formula; symmetry; method; electronic density of states near the Fermi level (within about 0.4 eV) [states/eV per atom]
Ge9Sn; I-4m2; MS2; 0.037